Simulation summary

r²SCAN+rVV10 gives Al on Mo's site in 2H-MoSe2 in P63/mmc (remark: the spin is unsure) a unpaired electrons (charge 0) of 1, a unpaired electrons (charge -1) of 2, a unpaired electrons (charge -2) of 1, a unpaired electrons (charge -3) of 0.0, a local moment on the Al atom (charge 0, in its PAW sphere) of 0.00 μB and a local moment on the Al atom (charge -1, in its PAW sphere) of 0.00 μB.
r²SCAN+rVV10//rev-vdW-DF2 predicts that solid La(diglyme)(hfac)3 (molecular crystal, space group P21/c, 4 formula units per primitive cell, hypothetical packing copied from the Pr analogue, an ordered model of a disordered crystal) (remark: the same calculation in rev-vdW-DF2 missed its lab check on differences between like compounds) has a static sublimation energy (no vibrations) of 189.3 kJ/mol and a sublimation enthalpy at 298 K (estimated as the static energy minus 2RT) of 184.3 kJ/mol.
ωB97M-V/C-PCM//B3LYP-D4 gives the reaction Si(OH)₃-SiH₃ + OH⁻ (Si-Si cleavage, aqueous, Si cluster model) (no further explicit waters, etchant at 1 mol/L, associative path) (remark: this method missed its lab check; with so few waters the separated reactants lie too high, so the etchant seems too reactive) a Gibbs energy of the reactant complex relative to the separated reactants (25 °C) of -76.5 kJ/mol, a Gibbs energy of the first transition state relative to the separated reactants (Si-O forms, 25 °C) of -26.7 kJ/mol, a Gibbs energy of the first intermediate relative to the separated reactants (adduct, 25 °C) of -63.3 kJ/mol, a Gibbs energy of the second intermediate relative to the separated reactants (with the bond broken and a new group on the center, 25 °C) of -112.9 kJ/mol, a Gibbs energy of the third transition state relative to the separated reactants (H transfer, 25 °C) of -99.0 kJ/mol and a Gibbs energy of the product complex relative to the separated reactants (25 °C) of -162.6 kJ/mol.
B3LYP-D4/C-PCM with 12 explicit outer waters gives [Zr(O₂)(H₂O)₆]²⁺ dissolved in water (dodecahedral, singlet, ligand bound by 2 O; ligand, in any protonation state: peroxide) a mean bond length from Zr to the ligand's O of 2.050 Å, a mean bond length from Zr to water of 2.271 Å, a number of hydrogen bonds donated to the outer waters of 11 and a number of hydrogen bonds accepted from the outer waters of 3.